DFT results

Compound  Symmetry  Functional  Result
La₂PtAu₃Ge₄  P4̄m2, No. 115  r²SCAN  mean Bader charge (La) 1.66 e; mean Bader charge (Pt) -0.99 e; mean Bader charge (Au) -0.94 e; mean Bader charge (Ge) 0.13 e
GeTeSe  P1, No. 1  r2SCAN+rVV10  mean Bader charge (Ge) 0.70 e; mean Bader charge (Te) -0.18 e; mean Bader charge (Se) -0.52 e